Calculated properties

HgTe (P3₂21, trigonal), under biaxial strain of +2% in the (112̄0) plane, other dimensions fixed by optB88-vdW -> energy relative to the unstrained cell 4.256 meV/atom, mean in-plane stress, positive in tension 0.992 GPa
ordered Mg₀.₆Zn₀.₄O (C2/m, monoclinic), under biaxial strain of +1.5% in the (010) plane, other dimensions fixed by GGA-PBEsol -> energy relative to the unstrained cell 5.268 meV/atom, mean in-plane stress, positive in tension 5.731 GPa